Formula	Space group	System	Method	Remark	Energy of formation [eV]
WTi3	Cmcm	neutral Ti monovacancy (14-fold site), supercell of 32 atoms, under tungsten-rich conditions	BEEF-vdW	doubtful: it includes the strain energy of another functional's geometry	2.0
Ca2MgSbBi	Cmc21	neutral Mg vacancy, 30-atom cell, from the pure elements	PBEsol	-	1.9
Co5CrAs	P4/mmm	neutral Cr monovacancy, pure-element reservoirs, 28-atom supercell	MS0	doubtful: it includes the strain energy of another functional's geometry	2.9
TiCaP2O8	C2/m	neutral interstitial P, pure-element reservoirs, 36-atom supercell	r2SCAN+D3(BJ)-ATM	doubtful: it includes the strain energy of another functional's geometry	3.5